trigonal tellurium (space group P3<sub>1</sub>21, No. 152), ε<sub>biax</sub> = +2.4% in the (0001) plane / DFT (LDA) / lowest zone-centre optic mode frequency (negative when imaginary): 84.57 cm^-1
HCdOF (space group P6<sub>3</sub>mc, No. 186) / DFT (LDA) (remark: doubtful: it relaxed to a cell whose proportions differ from the given one's by over 8%) / calculated min. direct gap: 1.800 eV